{"compound": "InTaCl8", "space_group": "P2", "method": "HSE03", "computed Eg [eV]": 3.56}
{"compound": "ZrTi7N8", "space_group": "C2/m", "system": "+1% (001) biaxial strain, out-of-plane dimension fixed", "method": "AM05", "computed Eg [eV]": 0.00}
{"compound": "Sb2Te3", "space_group": "R-3m", "experimental value": "band gap = 0.3 eV (tetradymite, 298 K)", "method": "mBJ", "remark": "doubtful: so small a gap may close between the k-points", "computed Eg [eV]": 0.02}
{"compound": "Li2In3Sn2Pb", "space_group": "Pmmm", "system": "+0.75% (001) biaxial strain", "method": "PW91", "computed Eg [eV]": 0.00}
{"compound": "CdHgW2O8", "space_group": "P2", "method": "DFT (PBEsol)", "computed Eg [eV]": 2.25}
{"compound": "GaAlN2", "space_group": "P3m1", "method": "LAK", "computed Eg [eV]": 3.47}
{"compound": "InGa3Te2Se2", "space_group": "P3m1", "system": "+2% biaxial strain in the (0001) plane, other dimensions held", "method": "HSE06@PBE", "computed Eg [eV]": 0.35}
{"compound": "Cs4I3Br", "space_group": "Im-3m", "system": "at 6 GPa", "method": "HSE06 hybrid DFT", "computed Eg [eV]": 4.53}
{"compound": "GeSiC2", "space_group": "P-4m2", "method": "HSE06 hybrid DFT", "computed Eg [eV]": 2.35}
{"compound": "Cu6SeO5", "space_group": "P3m1", "system": "at 1.5 GPa", "method": "DFT (PBE)", "computed Eg [eV]": 0.00}
{"compound": "Cd2SSe", "space_group": "P-4m2", "method": "GW (G₀W₀@PBE)", "computed Eg [eV]": 1.44}
{"compound": "Ni4CdGe", "space_group": "P-6m2", "method": "WC", "computed Eg [eV]": 0.00}